## VIn₃O₇ [Cmcm, No. 63], (110) surface plane
DFT-r2SCAN results
specific surface energy: 0.88 J/m²

## AgAcSe₂ [P2₁/c, No. 14], (011) surface plane
DFT-r2SCAN results
specific surface energy: 0.53 J/m²

## CdBeTe2 [I-42d], (103) surface
DFT-r2SCAN results
specific surface energy: 0.46 J/m²

## Al₂Te₄O₁₁ [P1, No. 1], (100) surface plane
DFT-r2SCAN results
specific surface energy: 0.45 J/m²

## HgCu₃Te₂ [C2/m, No. 12], (205̄) surface plane
r²SCAN+rVV10 results
specific surface energy: 0.32 J/m²

## Ti6Ga2C [P4/mmm], (001) surface
DFT-r2SCAN results
specific surface energy: 1.89 J/m²

## Hf₃Te₂ [I4/mmm, No. 139], (001) surface plane
r²SCAN+rVV10 results
specific surface energy: 0.23 J/m²

## Hf2NiAl3 [R-3m], (11-23) surface
DFT-r2SCAN results
specific surface energy: 2.03 J/m²